DFT results

- amorphous In-Ga-Zn oxide (In:Ga:Zn = 3:1:2), O atom (bonded to 1 In, 1 Ga and 1 Zn; to 1 Ga and 2 Zn without the defect; 2.56 Å from the defect) at an O vacancy holding two H (charge 0; as two H on metals; the missing O was bonded to 2 In, 1 Ga and 1 Zn; nearest metals In at 2.0 Å, In at 2.2 Å, Ga at 2.3 Å, Zn at 2.8 Å and Ga at 3.3 Å): HSE06 on r2SCAN geometries (remark: such values missed their lab check; a learned potential made the glass; includes a lasting rearrangement of the glass) quadrupole coupling C_Q of ¹⁷O 4.67 MHz